* Y4BiP3S4 [#121]: r²SCAN (remark: doubtful: the cell and its end members may not have kept one structure) mixing energy relative to YBiS and YPS in the P4/nmm structure 4.544 meV/atom
* cubic perovskite KTaO3, Ag atom occupying a Ta lattice site, 25% Ag-doped: LDA (VWN) (remark: doubtful: the moment doesn't fit the electron count, so bands are partly filled on this k-mesh) net magnetic moment of the simulation cell (spin only) 0.686 Bohr magnetons, maximum site-projected spin moment 0.086 Bohr magnetons
* SnGeSeTe [#6]: PBEsol cell parameter a 4.192 Å, lattice parameter b 4.192 Å, lattice constant c 6.154 Å
* Fe3Co3Pt2Ni2 intermetallic [#99]: r²SCAN ΔEf -0.2 eV atom⁻¹
* Ti2MoCo intermetallic [#225]: HSE06 density of states N(E) averaged over approximately EF ± 0.4 eV 0.504 states/eV per atom
* InGa5Al2Sb8 [P1], neutral Ga-on-Al antisite (site 1 of 2), 32-atom cell, from the pure elements: PBEsol energy of formation 0.0 eV
* gallium antimonide (GaSb) [#136], neutral antisite Ga on the Sb sublattice, Ga-rich environment, 32 atoms per supercell: rSCAN (remark: doubtful: it includes the strain energy of another functional's geometry) energy of formation 0.9 eV
* YH2Cl [#191], (11-20) surface plane, film 11.4 angstroms in thickness: r²SCAN electron affinity 3.3 eV
* double perovskite NaBa2O6I, (110) surface plane, film 5.9 angstroms in thickness: PBEsol+D3 E_vac − E_VBM 5.0 eV
* HfZr4Ag intermetallic [#123], (110) surface plane, film 6.6 angstroms in thickness: r2SCAN+rVV10 WF 3.9 eV
* lithium calcium chloride (LiCaCl3) [#161], neutral Ca-site vacancy, 40-atom host supercell: PBEsol theoretical max. energy gap near EF 5.684 eV, theoretical energy gap between occupied and unoccupied states 0.000 eV
* Pd2Cu2Sn intermetallic [#12]: r²SCAN cell volume per atom 15 Å³/atom
* Pt6AuIn intermetallic [#123], Ag atom occupying a Pt lattice site (next to 4 Au and 8 Pt), 1/24 substitution: r²SCAN cell parameter a 4.004 Å, lattice constant c 8.033 Å, average distance from the dopant site to its 12 nearest neighbors 2.846 Å, per-atom volume change ΔV/V0 0.393 %
* gold indium antimonide (Au3In2Sb) [#63], (010) surface plane, film 11.1 angstroms in thickness: PBEsol (remark: doubtful) density of states N(E) averaged over approximately EF ± 0.2 eV 0.479 states/eV per atom
* AgCuNiSn intermetallic [#40], (010) surface plane, film 8.9 angstroms in thickness: PBEsol surface energy 1.0 J m-2
* cadmium zinc sulfide (CdZn2S3) [#44], (100) surface plane, film 3.9 angstroms in thickness: HSE06 electron affinity 3.2 eV